Calculated properties

| compound | space group | method | phonon contribution to the Helmholtz free energy (T = 50 K) [meV per atom] | phonon contribution to the Helmholtz free energy (T = 100 K) [meV per atom] | phonon contribution to the Helmholtz free energy (T = 200 K) [meV per atom] | phonon contribution to the Helmholtz free energy (T = 298 K) [meV per atom] | phonon contribution to the Helmholtz free energy (T = 600 K) [meV per atom] | phonon contribution to the Helmholtz free energy (T = 1000 K) [meV per atom] |
|---|---|---|---|---|---|---|---|---|
| KVO2(SeO4)·3H2O | P21 | DFT-r2SCAN | 152 | 150 | 141 | 127 | 54 | -89 |
| tetragonal intermetallic MnCo<sub>2</sub>Ga<sub>3</sub> | P4/mmm | DFT-r2SCAN | 34 | 31 | 15 | -11 | -135 | -358 |
| Cu3TaTeS3 | R3m | DFT-r2SCAN | 34 | 30 | 10 | -19 | -153 | -388 |
| Cd5Te4S | R3m | r2SCAN+rVV10 | 19 | 10 | -21 | -63 | -238 | -529 |
| monoclinic NiGeSe<sub>3</sub> | C2/m | r2SCAN+rVV10 | 31 | 27 | 6 | -25 | -162 | -404 |
| brookite TiO<sub>2</sub> | Pbca | DFT-r2SCAN | 73 | 72 | 65 | 52 | -23 | -178 |
| orthorhombic RbLiHfS<sub>3</sub> (rubidium lithium hafnium sulfide) | Cmcm | DFT-r2SCAN | 40 | 36 | 19 | -9 | -133 | -356 |
| monoclinic GeAs | - | r2SCAN+rVV10 | 33 | 29 | 10 | -20 | -153 | -388 |
| orthorhombic PbICl | Pnma | r2SCAN+rVV10 | 14 | 4 | -31 | -78 | -266 | -577 |
| K2Mg(SO4)2·6H2O | P21/c | DFT-r2SCAN | 172 | 171 | 162 | 149 | 83 | -48 |
| spinel ZnCr<sub>2</sub>Se<sub>4</sub> | - | DFT-r2SCAN | 33 | 30 | 12 | -15 | -144 | -373 |
| triclinic C<sub>8</sub>H<sub>20</sub>Br<sub>2</sub>CoO<sub>6</sub> | P-1 | r2SCAN+rVV10 | 221 | 220 | 213 | 203 | 154 | 54 |